Simulation summary

r²SCAN+rVV10 predicts that BiSbOSe2 (P4/nmm) has a size of the Sb NMR quadrupolar coupling C<sub>Q</sub> of 159 MHz, a highest Sb NQR frequency of 47.8 MHz, a zz component of the O electric-field-gradient tensor in its principal axis system of -1.29 ×10²¹ V/m², a (V<sub>xx</sub> − V<sub>yy</sub>)/V<sub>zz</sub> at the O site of 0.00, a size of the O NMR quadrupolar coupling C<sub>Q</sub> of 0.798 MHz and a highest O NQR frequency of 0.239 MHz. r²SCAN predicts that monoclinic Sc<sub>6</sub>ON<sub>2</sub> (C2/m) has a size of the N NMR quadrupolar coupling C<sub>Q</sub> of 0.269 MHz and a highest N NQR frequency of 0.233 MHz.